First-principles data

Q: What does HISS give for an O vacancy with added H near the interface of amorphous Al2O3 on amorphous SiO2 (2.6 Å into the amorphous Al2O3 from interface 1) (remark: one site in one model; a metastable level in HSE06; the glass itself may hold the carrier; includes a wider rearrangement of the stack; the same calculation in HSE06 missed its lab check)?
A: The Et − Ev (+1/0), a-Al2O3 is 5.86 eV.